montroseite vanadium(III) oxyhydroxide by r2SCAN+U → electron mass (along c) 2.2 m_e, electron mass (along b) 3.5 m_e, electron mass (along a) 12 m_e
SrRu4P3 (space group P4/mmm) by r2SCAN meta-GGA → nearest neighbours (Ru–P) 2.28 Å, nearest neighbours (Sr–P) 3.29 Å
AgHgBr2Cl (space group P2_1/m) by r2SCAN+rVV10 → electron mass (at 12° from the normal to the bc plane) 0.24 m_e, electron mass (along b) 0.34 m_e, electron mass (at 12° from c) 0.53 m_e
Zr3Ru4Sn (space group R-3m) by r2SCAN meta-GGA → electron mass (in the ab plane) 0.39 m_e, electron mass (along c) 0.40 m_e
NaBiH2F8 (space group P-1) by r2SCAN+rVV10 shifted to the HSE06 gap → onset of direct absorption at 1 per μm 5.17 eV, theoretical onset above band gap 0.05 eV, onset of direct absorption at 10 per μm 5.59 eV, direct absorption at 589 nm 0.00 per μm, efficiency of an ideal solar cell 0.5 μm thick by direct absorption 0.0 %
Cs2ScV3F12 (space group R-3m) by r2SCAN+U → mean Bader charge (Cs) 0.95 e, mean Bader charge (Sc) 2.24 e, mean Bader charge (V) 1.81 e, mean Bader charge (F) -0.80 e
La3ScMg4 (space group P4/mmm) by r2SCAN meta-GGA → states at the Fermi level per eV per atom of its element (La 5d) 1.19, states at the Fermi level per eV per atom of its element (La 4f) 0.11, states at the Fermi level per eV per atom of its element (Sc 3d) 1.25
ZnNiTiO4 (space group Imma) by HSE06 hybrid DFT → sizes of the largest moments within atomic spheres (Ni) 1.69 μB
SnHF3 (space group P21/c) by r2SCAN+rVV10 → formation energy -2.13 eV per atom
C15H10BF2N3O2 (space group P-1) by r2SCAN + SOC → r2SCAN gap with the coupling 1.63 eV
MgZn2-type YbMg2 by r2SCAN meta-GGA → permittivity at 633 nm (ε1) -15, permittivity at 633 nm (ε2) 6.2
TaNb12In3 (space group Pmmm) by r2SCAN meta-GGA → electrons per atom (filled shells, Ta 5d) 3.8, band centre from the Fermi level (filled shells, Ta 5d) -1.80 eV, electrons per atom (filled shells, Nb 4d) 4.2, band centre from the Fermi level (filled shells, Nb 4d) -1.75 eV, electrons per atom (filled shells, In 5s) 1.0, band centre from the Fermi level (filled shells, In 5s) -6.46 eV
CoSn (space group P6_3/mmc) by r2SCAN meta-GGA → volume 17.3 Å³ per atom
Ca2Pd2Al3 (space group C2/m) by r2SCAN meta-GGA → formation energy -0.72 eV per atom
Ni3InSnSe2 (space group R-3m) by r2SCAN meta-GGA → formation energy -0.33 eV per atom
SrIr2Sb2 (space group P21/m) by r2SCAN meta-GGA → plasma frequency 3.68 eV, rms Fermi velocity 4.90 ×10⁵ m/s, resistivity times mean free path 19.0 ×10⁻¹⁶ Ω m², lowest plasma frequency 2.37 eV, highest plasma frequency 4.62 eV, resistivity times mean free path along best axis 12.3 ×10⁻¹⁶ Ω m²